Computed values

When a Σ3(111) grain boundary in Cu with B in hole 1 is calculated with r2SCAN (relaxing), the segregation energy per point defect is -0.256 eV, the grain-boundary energy γ_GB is -0.725 J m-2, the excess volume per unit area is 1.17 Å and the specific resistance is 0.5303 fΩ m².